compound	functional	remark	adsorption energy (negative if bound) [eV]	formation energy (against CH4(g), HI(g) and H2(g)) [eV]
CH3I(ads) on Rh(111)	RPBE//rev-vdW-DF2	the same calculation in rev-vdW-DF2 missed its lab check	-0.33	0.41